DFT results

With DFT-r2SCAN, we obtain for Ba on Hf's site next to N on O's site in monoclinic HfO2 (space group P21/c) (in its lowest form at each charge) (remark: the supercell may bias an open shell's anisotropy; not checked against measurements) a P<sub>min</sub> (q = +2, E<sub>F</sub> at VBM), lowest principal value of the elastic dipole tensor P<sub>ij</sub> (P > 0 for expansion) of 11.9 eV, an intermediate principal value of the elastic dipole tensor (positive = expansive) for charge state +2, Fermi level at the VBM of 23.4 eV and a P<sub>max</sub>(q = +2, E<sub>F</sub> = E<sub>VBM</sub>), largest eigenvalue of the elastic dipole tensor (positive = expansion) of 30.8 eV. Calculations on monoclinic (P21/c) Hf<sub>0.5</sub>Zr<sub>0.5</sub>O<sub>2</sub> with Ta on 12.5% of cation sites and N on 6.25% of anion sites (fully relaxed Hf<sub>14</sub>Zr<sub>14</sub>Ta<sub>4</sub>O<sub>60</sub>N<sub>4</sub> supercell, one special quasi-random structure) with DFT-r2SCAN (remark: not checked against measurements) yield an average ion-clamped dielectric constant ε<sub>∞</sub> of 5.03. Calculations on the dissociation step *Rh(CO)<sub>2</sub> → *Rh(CO) + *CO on the (100) facet of Rh with RPBE//rev-vdW-DF2 (remark: an earlier saddle may be higher) yield an E<sub>a</sub> from the adsorbed reactant of 0.35 eV. Calculations on the dissociation of adsorbed CH<sub>3</sub>CH<sub>2</sub>OH into adsorbed CH<sub>3</sub>CH<sub>2</sub>O and H on the Ir(111) surface precovered with 1.9 MeCp ligands per nm² (in-plane cell area 1.61 nm²) with harmonic transition-state theory on RPBE//rev-vdW-DF2 yield a log10 of the reverse rate coefficient in s⁻¹ per surface site at 300 °C, for unit coverages of the reacting species of 8.4. With DFT-HSE06, we obtain for a pair made of Pt at a substitutional site and S at a substitutional site (Pt<sub>Si</sub>–S<sub>Si</sub>) in Si-I (ground-state structure at each charge state q) a P<sub>min</sub> (q = +1, E<sub>F</sub> at VBM), lowest principal value of the elastic dipole tensor P<sub>ij</sub> (P > 0 for expansion) of -11.0 eV, an intermediate principal value of the elastic dipole tensor (positive = expansive) for charge state +1, Fermi level at the VBM of -3.3 eV and a P<sub>max</sub>(q = +1, E<sub>F</sub> = E<sub>VBM</sub>), largest eigenvalue of the elastic dipole tensor (positive = expansion) of 6.4 eV. With LAK on r2SCAN geometries, we obtain for an O atom (bonded to 2 Ga and 1 Zn; to 1 In, 2 Ga and 1 Zn without the defect; 2.62 Å from the defect) at interstitial H (charge -1; as a hydroxyl; nearest metals Ga at 2.5 Å, Zn at 2.7 Å, In at 2.7 Å, Ga at 3.0 Å and In at 3.0 Å) in In-Ga-Zn oxide (amorphous, 1:4:1 metal atomic ratio) (remark: such values missed their lab check; a learned potential made the glass; it may ionize in a larger cell; metals trap two of the electrons, and in HSE06 such forms are almost never as stable as charge +1; includes a lasting rearrangement of the glass) a C_Q (e²qQ/h) of ¹⁷O of 5.22 MHz. Calculations on interstitial F near the interface of amorphous Al2O3 on amorphous InGaZnO4 (0.2 Å into the amorphous Al2O3 from interface 1, bonded to 2 Al at charge +1, bonded to 3 Al at charge -1, Fermi level at the VBM of amorphous InGaZnO4, against F2 molecules) with DFT-r2SCAN (remark: one site in one model; includes a wider rearrangement of the stack; not checked against measurements) yield a defect formation energy in charge state 0 of -1.35 eV. With DFT-r2SCAN, we obtain for an H atom (neighbours Ga at 1.51 Å (which has 3 O); nearest O at 2.56 and 2.58 Å) at an O vacancy holding one H (charge -1; as H on metal; the missing O was bonded to 1 In and 2 Ga; nearest metals Ga at 1.7 Å, Ga at 1.9 Å, In at 2.2 Å, In at 3.2 Å and Ga at 3.5 Å) in In-Ga-O in the amorphous phase (In:Ga at. ratio 1:2) (remark: such values missed their lab check, which had only other elements; a learned potential made the glass; the structure isn't a minimum in HSE06; metals trap two of the electrons, and in HSE06 such forms are almost never as stable as charge +1) a ²H NMR quadrupolar coupling parameter C_Q of 0.087 MHz and an asymmetry parameter η of the electric field gradient tensor of 0.04.